DFT results

| compound | functional | remark | thermodynamic threshold (T = 0 K) [eV] |
|---|---|---|---|
| the gas-phase dissociative ionization e⁻ + VO(OH)2 → V(OH)2 + O⁺ + 2 e⁻ | B2GP-PLYP-D3(BJ)//ωB97X-D3(BJ) | not checked against measurements | 19.91 |
| gas-phase dissociative electron attachment e⁻ + SiCl(NMe2) → SiCl + NMe2⁻ | PBE0-D3(BJ)//ωB97X-D3(BJ) | not checked against measurements | 3.50 |
| the gas-phase dissociative electron attachment e⁻ + Mo(NtBu)Cl → MoCl⁻ + NtBu | PBE0-D3(BJ)//ωB97X-D3(BJ) | not checked against measurements; a ground state's spin is unsure | 3.35 |
| gas-phase electron-impact dissociative ionization TaF4(NCO) + e⁻ → NCO⁺ + TaF4 + 2e⁻ | PBE0-D3(BJ)//ωB97X-D3(BJ) | not checked against measurements | 16.32 |
| the gas-phase dissociative ionization e⁻ + WHF4 → WHF3 + F⁺ + 2 e⁻ | ωB97M-V//ωB97X-D3(BJ) | not checked against measurements | 22.31 |
| the gas-phase dissociative ionization e⁻ + RuBr(CO)4 → RuBr(CO)3⁺ + CO + 2 e⁻ | PBE0-D3(BJ)//ωB97X-D3(BJ) | not checked against measurements | 9.15 |
| dissociative attachment process e + HfCl2I → I⁻ + HfCl2 in the gas phase | r2SCAN-D4//ωB97X-D3(BJ) | not checked against measurements | 0.88 |
| dissociative attachment process e + H2NO → O⁻ + NH2 in the gas phase | PBE0-D3(BJ)//ωB97X-D3(BJ) | not checked against measurements | 2.59 |